First-principles data

Compound; Space group; Case; Functional; Remark; Result; expt.
SrTcBr6; C2/m; -; r2SCAN+rVV10; -; E_f -1.20 eV atom⁻¹; -
herzenbergite (SnS); -; (101) face, terminated by Sn over Sn and S, from the bulk band edges; r2SCAN+rVV10; -; VBM depth below vacuum 4.76 eV; SnS (Pnma): ionisation energy = 4.71 eV (single crystal, 300 K, XPS)
4H-SiC; -; Ti-on-Si substitution adjacent to a Si antisite on the C site; HSE06; -; "binding energy of the complex (positive means attraction) for Si_C^• + Ti_Si^× + 2 h⁺ → (Si_C–Ti_Si)^••• 1.31 eV; binding energy of the complex (positive means attraction) for Si_C^• + Ti_Si^× → (Si_C–Ti_Si)^• 0.77 eV; binding energy of the complex (positive means attraction) for Si_C^× + Ti_Si^× → (Si_C–Ti_Si)^× 0.38 eV; binding energy of the complex (positive means attraction) for Si_C^× + Ti_Si′ → (Si_C–Ti_Si)′ 0.47 eV"; -
SrCu2As2(101) surface; I4/mmm; terminated by As over Cu; r2SCAN; -; outward displacement of the outermost As atoms relative to the slab centre -0.03 angstrom; -
ZrMnSi(101) surface; Pnma; terminated by ZrSi over Zr; r2SCAN; -; Mn magnetic moment (topmost sites, within atomic spheres) 3.56 μ_B; -
O1-NiO2; P-3m1; C on O's site, in equilibrium with the phases into which the crystal would decompose; r2SCAN+rVV10 with HSE06 band edges; further charges may be stable; formation energy with the Fermi level at midgap 9.75 eV; -
GeSb2Te4; R3m; Te antisite on the Sb site, 3a site (0, 0, 0.24), most favorable growth conditions for the defect; r2SCAN+rVV10 with HSE06 band edges; further charges may be stable; formation energy with the Fermi level at midgap 0.78 eV; -
HfZrO4; Pc; W on Hf's site next to interstitial H, an ordered alloy; r2SCAN; "some electrons of W_Hf–H_i(-3) may be the host's own; some electrons of W_Hf–H_i(-5) may be the host's own; W_Hf–H_i(-5) may not be converged; the host may rearrange around W_Hf–H_i(-5)"; (-3/-5) charge transition level above the VBM 4.46 eV; -